Simulation summary

| compound | space group | method | result |
|---|---|---|---|
| UVSe₃ | Pnma | DFT (r2SCAN) | K/μ 2.03; P-wave velocity VP 3.99 km s⁻¹; S-wave velocity VS 2.18 km s⁻¹; average speed of sound 2.43 km s⁻¹; Debye temperature 255 K; minimal lattice thermal conductivity (k_min) 0.58 W/m·K |
| Ag₂BeSnS₄ | I4̄ | DFT (r2SCAN) | K/μ 3.29; P-wave velocity VP 4.49 km s⁻¹; S-wave velocity VS 2.09 km s⁻¹; average speed of sound 2.35 km s⁻¹; Debye temperature 253 K; minimal lattice thermal conductivity (k_min) 0.63 W/m·K |
| CsMn₅S₈ | P1 | DFT (r2SCAN) | n-type DOS effective mass 1.7 m₀; conduction-band effective DOS at 300 K 5.8e+19 cm⁻³; E(next same-spin CB) − E(lowest CB) 0.23 eV; energy offset to the CBM of the other spin channel 0.04 eV; effective mass of holes 2.0 m₀; DOS effective mass m*_DOS (holes) 2.4 m₀ |
| Zr2RuRh | P4/mmm | DFT (r2SCAN) | shear modulus 54.0 GPa; elastic modulus 148 GPa; ν 0.37; volumetric mass density 9.18 g/cc; bulk modulus 183 GPa; universal anisotropic index 0.10 |
| Ag2MgNpS4 | P2/m | DFT (r2SCAN) | hull distance 43 meV per atom; cohesive energy per atom 4.08 eV/atom; volumetric mass density 6.18 g/cc; SOC-corrected formation energy -1.124 eV/atom |
| CsAgF₂ | Cmcm | DFT (r2SCAN) | hull distance 45 meV per atom; cohesive energy per atom 3.33 eV/atom; volumetric mass density 5.76 g/cc |
| Rb₆O₂Se | C2/m | r²SCAN+rVV10 | n-type DOS effective mass 0.39 m₀; conduction-band effective DOS at 300 K 6.2e+18 cm⁻³; gap to the next-higher conduction band 1.51 eV; effective mass of holes 7.1 m₀; DOS effective mass m*_DOS (holes) 12 m₀; effective valence band density of states (300 K) 1e+21 cm⁻³ |
| CaGeF | R3̄m | DFT (r2SCAN) | conduction-band effective mass 0.31 m₀ |